First-principles data

[r²SCAN] MoPt2-type Pt₂V, (0 0 1) surface plane, slab thickness = 16.8 Å: DOS within ~0.2 eV of EF = 1.001 states/eV per atom
[PBE+D3(BJ)] LiZn (Pm-3m), (110) surface, 4.3 Å film: DOS within ~0.2 eV of EF = 0.565 states/eV per atom
[PBE] trigonal AuCuSn₂ (No. 164), (112̄0) surface plane, slab thickness = 8.5 Å: DOS within ~0.2 eV of EF = 0.428 states/eV per atom
[vdW-DF-cx] monoclinic Hf₃SSe₂Te₃ (No. 8), two-dimensional structure, 1L: DOS within ~0.2 eV of EF = 0.205 states/eV per atom
[PBE] tetragonal As₂BaCuNi (No. 119), (1 0 0) surface plane, slab thickness = 8.4 Å: DOS within ~0.2 eV of EF = 0.728 states/eV per atom
[AM05] hexagonal close-packed Ru, (101̄0) surface plane, slab thickness = 4.6 Å: DOS within ~0.2 eV of EF = 1.419 states/eV per atom
[PBEsol] CaC2-type C₂Lu, (1 0 0) surface plane, slab thickness = 8.8 Å: DOS within ~0.2 eV of EF = 0.301 states/eV per atom
[LDA] rhombohedral ordered Hf₀.₇₅Zr₀.₂₅N (No. 166): DOS within ~0.2 eV of EF = 0.287 states/eV per atom
[optB88-vdW] cubic GeSb (No. 225), (0 0 1) surface plane, slab thickness = 14.3 Å: DOS within ~0.2 eV of EF = 0.468 states/eV per atom
[r²SCAN] hexagonal ordered Ta₀.₅Nb₀.₅C (No. 187), (112̄0) surface plane, slab thickness = 6.0 Å: DOS within ~0.2 eV of EF = 0.402 states/eV per atom
[PBEsol] L21 AlNbRu₂, (1 1 0) surface plane, slab thickness = 4.4 Å: DOS within ~0.2 eV of EF = 0.846 states/eV per atom
[LDA] monoclinic PtS₂Te₂Zr (No. 6), two-dimensional structure, 1L: DOS within ~0.2 eV of EF = 0.344 states/eV per atom